First-principles data

Q: What does transition-state theory on optB88-vdW//r2SCAN+rVV10 give for the reaction O-H* + GaCl3 → O-GaCl2* + HCl at a full inhibitor layer of (dimethylamino)trimethylsilane (bound by SiMe3(NMe2) + H* → SiC3H9* + C2H7N; 2.7 per nm²) on amorphous Al2O3 film surface with an areal OH density of 7.2/nm² (lateral cell area 1.11 nm², under 10 Pa of gas) (remark: not checked against measurements; one patch of a glass that a learned potential made; the slab has a lower form; with estimated vibrations)?
A: The log10 of the net rate per site in s⁻¹, ignoring competing reactions (150 °C) is -1.1, the log10 of the net rate per site in s⁻¹, ignoring competing reactions (250 °C) is 0.3 and the log10 of the net rate per site in s⁻¹, ignoring competing reactions (350 °C) is 0.1.

Task: estimate the transition-state theory on optB88-vdW//r2SCAN+rVV10 result for the reaction O-H* + CoCp2 → O-Co(C5H5)* + CpH (CoCp2 = bis(cyclopentadienyl)cobalt) at a full inhibitor layer of (dimethylamino)trimethylsilane (bound by SiMe3(NMe2) + H* → SiC3H9* + C2H7N; 2.8 per nm²) on amorphous SiO2 film surface with an areal OH density of 4.1/nm² (lateral cell area 1.45 nm², under 10 Pa of gas) (remark: not checked against measurements; a higher saddle may lie on the way; a spectator ligand has slipped on or left its metal; from a constrained structure, not a true saddle; one patch of a glass that a learned potential made; the slab has a lower form; with estimated vibrations).
Answer: log10 of the net rate per site in s⁻¹, ignoring competing reactions (150 °C) -27.0, log10 of the net rate per site in s⁻¹, ignoring competing reactions (250 °C) -21.9 and log10 of the net rate per site in s⁻¹, ignoring competing reactions (350 °C) -18.4

Q: What does transition-state theory on rev-vdW-DF2//r2SCAN+rVV10 give for the reaction aniline → NHPh* + H* (by N-H scission, with the H going to the surface's O) on Ru(0001), with a quarter layer of O in hcp hollows (2×2) (1.01 nm² cell, gas at 10 Pa) (remark: this method missed its lab check on sticking probabilities; the product can fall back, so it assumes a further step that takes 1 s; the saddle may be that of another motion; with estimated vibrations)?
A: The log10 of the net rate per site in s⁻¹, ignoring competing reactions (150 °C) is -7.4, the log10 of the net rate per site in s⁻¹, ignoring competing reactions (250 °C) is -6.3, the log10 of the net rate per site in s⁻¹, ignoring competing reactions (350 °C) is -7.2 and the log10 of the net rate per site in s⁻¹, ignoring competing reactions (450 °C) is -8.2.

Q: What does transition-state theory on ωB97M-V//r2SCAN+rVV10 give for the reaction [C5H9O2]* + HfCl4 → Cl* + [C5H9O2]HfCl3 at a full inhibitor layer of pivalic acid (bound by tBuCOOH + NH2* → C5H9O2* + NH3; 3.4 per nm²), less one molecule per cell, on amorphous Si3N4 with 4.3 NH2 and 4.3 NH per nm² (1.16 nm² cell, gas at 10 Pa) (remark: not checked against measurements; an unconfirmed saddle; its edge-sharing tetrahedra may be unusually reactive; one patch of a glass that a learned potential made; the slab has a lower form; with estimated vibrations)?
A: The log10 of the net rate per site in s⁻¹, ignoring competing reactions (150 °C) is -10.5, the log10 of the net rate per site in s⁻¹, ignoring competing reactions (250 °C) is -6.0 and the log10 of the net rate per site in s⁻¹, ignoring competing reactions (350 °C) is -3.9.